Compound; Symmetry; System; Functional; Total energy minus that of the C2/m configuration in which 0% of pairs are unlike [meV atom⁻¹]
TaNbO5; C2/m; C2/m order with 100% unlike pairs; r²SCAN; 1.262